Simulation summary

Q: What does a fit to the RPA's screening (on r²SCAN's bands) give for BiAuO₂ [P2₁/m]?
A: The screening wave vector is 1.31 Å⁻¹.